compound; symmetry; system; method; result
trigonal Ga6Te2Se3S; #156; -; rev-vdW-DF2; "density 4.985 g cm⁻³; mean NN distance 2.494 Å; cell parameter a 3.878 Å; lattice constant c 24.10 Å; ⟨d⟩ from the Ga site to its 4 NNs 2.517 Å"
triclinic CrZr2HfC4; #2; P-1 ordering; DFT-r2SCAN; "density 8.001 g cm⁻³; mean NN distance 2.242 Å; cell parameter a 5.579 Å; lattice parameter b 6.456 Å; lattice constant c 6.456 Å"
Pb2ScNbO6; C2/m; -; DFT-r2SCAN; "density 8.036 g cm⁻³; mean NN distance 2.128 Å; cell parameter a 9.900 Å; lattice parameter b 5.743 Å; lattice constant c 5.787 Å; conventional-cell β 125.5 °"
trigonal Zn2Co3Si; #164; -; DFT-r2SCAN; "density 8.475 g cm⁻³; mean NN distance 2.396 Å; cell parameter a 3.947 Å; lattice constant c 4.873 Å; ⟨d⟩ from the Si site to its 8 NNs 2.404 Å"